Simulation summary

At the HISS level, the (H_{i}–O_{i}) defect complex in monoclinic HfO2 (space group P2_1/c) (net magnetization 1 μB (q = 0), 0 μB (q = -1)) (remark: one charge is never the lowest (negative U); the host also self-traps holes; from an extrapolated curve; such barriers missed their lab check, and real ones can be far lower) shows a classical capture barrier from the configuration-coordinate curves (hole capture at charge -1) of 0.04 eV.
At the r2SCAN+rVV10 level, the etch step (*O)3SiF + HF(g) → (*O)2SiF2 + *OH (HF breaking the Si-O back bond) on amorphous SiO2 with 4.1 OH per nm² (at a site where one Si atom starts bonded to F at 1.59, O at 1.60, O at 1.63, O at 1.63 Å, 1.45 nm² cell) (remark: not checked against measurements; one patch of a glass that a learned potential made; one site of one small amorphous model; the reference surface relaxed to a lower form; the surface is metastable, as it has a lower form) shows an adsorption energy before reaction (negative if bound) of -0.69 eV.